Computed values

## LaRh3Ga2 (P6/mmm), calcium substitutional on lanthanum (Ca_La), 1-in-6 replacement
DFT-r2SCAN results
average DOS within approximately ±0.4 eV of the Fermi level: 0.481 states/eV per atom

## Y5Sn3 (P63/mcm)
DFT (LDA) results
average DOS within approximately ±0.4 eV of the Fermi level: 0.714 states/eV per atom

## Ta11CdS24 (P-62m)
r2SCAN+D3(BJ) results
average DOS within approximately ±0.4 eV of the Fermi level: 0.452 states/eV per atom

## Ba3FeN3 (P63/m), P substituting for N, 1 in 12
DFT-HSE06 results
average DOS within approximately ±0.4 eV of the Fermi level: 0.079 states/eV per atom
total spin magnetic moment of the cell: 0.022 μ_B
maximum site-projected spin moment: 2.180 μ_B

## La3Pt4Zn4 (C2/m), gallium substitutional on zinc (Ga_Zn), 1-in-12 replacement
N12 results
average DOS within approximately ±0.4 eV of the Fermi level: 0.541 states/eV per atom

## PdCu (R-3m), neutral vacant copper site (Va_Cu), supercell size: 32 atoms
DFT-PBEsol results
average DOS within approximately ±0.4 eV of the Fermi level: 0.622 states/eV per atom

## FeCoSi (Pnma), iridium substitutional on cobalt (Ir_Co), Ir doping level: 25%
DFT-r2SCAN results
average DOS within approximately ±0.4 eV of the Fermi level: 0.582 states/eV per atom
electron spin polarization in an energy window around E_F: -40.61 %
total spin magnetic moment of the cell: 12.21 μ_B
maximum site-projected spin moment: 2.807 μ_B

## Pd3Nb6S17Br (Cm)
vdW-DF3-opt2 results
average DOS within approximately ±0.4 eV of the Fermi level: 0.189 states/eV per atom

## Ba2AgAuSb2 (P-6m2), neutral vacant gold site (Va_Au), supercell size: 24 atoms
OFR2 results
average DOS within approximately ±0.4 eV of the Fermi level: 0.204 states/eV per atom

## GeSi11C2 (R3m)
DFT-r2SCAN results
average DOS within approximately ±0.4 eV of the Fermi level: 0.070 states/eV per atom

## Nb4AlC3 (P63/mmc), tin substitutional on aluminum (Sn_Al), Sn doping level: 25%
DFT-r2SCAN results
average DOS within approximately ±0.4 eV of the Fermi level: 0.332 states/eV per atom

## TiTaRu6 (P4/mmm), palladium substitutional on ruthenium (Pd_Ru) (next to 8 Ru and 4 Ti), 1-in-24 replacement
DFT-PBEsol results
average DOS within approximately ±0.4 eV of the Fermi level: 1.125 states/eV per atom